Crystal & Case & Theory & Remark & Result \\
\hline
a-InGaZnO₄ model prepared by cooling at 3 K/ps & O atom (bonded to 1 In and 3 Zn; 2.61 Å from the defect) at an O vacancy holding two H (charge +2; as one H on metal and a hydroxyl; the missing O was bonded to 2 In, 1 Ga and 1 Zn; nearest metals Ga at 1.9 Å, Zn at 2.1 Å, In at 2.3 Å, In at 2.5 Å and Zn at 3.3 Å) & DFT-r2SCAN & not checked against measurements; a learned potential made the glass; without the cell's charged background, about 0.2 eV higher per unit of positive charge; with the core hole its sign may differ & initial-state oxygen 1s core-electron binding energy minus its mean value in the film without defects -0.23 eV; O 1s binding energy shift in the initial-state approximation, relative to the same atom without the defect 0.15 eV \\
amorphous SiO2 with 4.1 OH per nm² & reaction [C11H19O2]* + Hf(NMe2)4 → NMe2* + [C11H19O2]Hf(NMe2)3* (Hf(NMe2)4 = tetrakis(dimethylamido)hafnium) at a full inhibitor layer of 2,2,6,6-tetramethyl-3,5-heptanedione (enol) (bound by Hthd + OH* → C11H19O2* + H2O; 1.4 per nm²), less one molecule per cell,, 1.45 nm² cell & rev-vdW-DF2//r²SCAN+rVV10 & not checked against measurements; from a constrained structure, not a true saddle; one patch of a glass that a learned potential made; the slab has a lower form & apparent barrier (transition state vs. separated reactants) 1.12 eV; activation energy E_a referenced to the adsorbed state 2.07 eV \\
HfO₂ in the tetragonal P42/nmc phase & at the equilibrium lattice parameters & DFT-r2SCAN & the same calculation in r2SCAN+rVV10 missed its lab check & E − E_Pca2_1 82.7 meV per formula unit \\